## zinc-blende AlAs [F-43m]
WC results
theoretical bandgap energy: 1.39 eV
experiment: band gap 2.16 eV (298 K)

## ordered Sc0.8In0.2N [C2/m]
HSE03 results
theoretical bandgap energy: 1.59 eV

## ZrMo2S6, 2D form
optB86b-vdW results
theoretical bandgap energy: 0.00 eV

## W2MoO9 [P-3m1], +2% biaxial strain parallel to (0001)
HSE06@PBE results
theoretical bandgap energy: 1.87 eV